When La2MnGa6 in Fm-3m is calculated with r²SCAN, the wavelength of the dip in reflectivity is 570 nm and the minimum reflectance of the dip is 53 %.
When MgZrNiRh in F-43m is calculated with r²SCAN, the wavelength of the dip in reflectivity is 700 nm and the minimum reflectance of the dip is 35 %.
We ran r²SCAN+U+rVV10 on Ca2NiO3Br in P4/nmm and found that its wavelength of the dip in reflectivity is 690 nm and its minimum reflectance of the dip is 9 %.
When PdCu3Zn4 in P4/mmm is calculated with r²SCAN, the wavelength of the dip in reflectivity is 440 nm and the minimum reflectance of the dip is 27 %.
When CoAuSe2 in R-3m is calculated with r²SCAN, the wavelength of the dip in reflectivity is 410 nm and the minimum reflectance of the dip is 35 %.
We ran r²SCAN on Au6In2Sb in P-3m1 and found that its wavelength of the dip in reflectivity is 630 nm and its minimum reflectance of the dip is 70 %.
When TiTa4Nb in P-3m1 is calculated with r²SCAN, the wavelength of the dip in reflectivity is 540 nm and the minimum reflectance of the dip is 38 %.
We ran r²SCAN on Nb2Rh2Pd in C2/m and found that its wavelength of the dip in reflectivity is 500 nm and its minimum reflectance of the dip is 59 %.